Computed values

[HSEsol] Cs12YHg12Sb11Se36 (Cm), spin polarization neglected: average volume per atom = 31.9 Å³ per atom
[the study of adsorption in HSE06 (starting from r²SCAN's structures)] Ag12HgS6 (10-11) (R-3): energy of adsorption of CO from the Heyd–Scuseria–Ernzerhof (HSE06) functional = -0.22 eV
[HSE06 hybrid DFT] rosiaite-type strontium metaantimonate (remark: or more): min[E_CB2(k) − E_CB1(k)] for k near the CBM (HSE06) = 3 eV
[r²SCAN+rVV10] lanthanum orthoantimonate (P2_1/c): mass density = 6.18 g/cc, energy relative to the most stable decomposition products = -36 meV atom⁻¹, atomization energy per atom = 5.67 eV per atom
[r²SCAN+rVV10] HgIn2Te2 (P2_1/m): total magnetic moment per atom = 0.00 Bohr magnetons per atom
[r2SCAN meta-GGA] CaFePH (101) (P4/nmm): γ_surf = 1.10 J m-2
[DFT (PBEsol)] ε-Ag3Sn (Pmmn), (021) surface: γ_surf = 0.78 J m-2
[r²SCAN+rVV10] Ti7Bi (I4/mmm): bulk modulus B = 110 GPa
[r²SCAN+rVV10] LiBaAs (11-21) (P-6m2) (remark: perhaps lowered by a distortion): γ_surf = 0.76 J m-2
[DFT (PBEsol)] SnGe2Si (103) (I-42d): γ_surf = 1.01 J m-2
[G₀W₀@r²SCAN (with r²SCAN's spin-orbit coupling added)] TiW2O8 (C2/m): calculated Eg^dir (G0W0+SOC) = 4.08 eV, calculated minimum direct gap minus fundamental gap from G0W0 with spin-orbit coupling = 0.05 eV
[r2SCAN meta-GGA] CoBe3 (I4/mmm): bulk modulus B = 163 GPa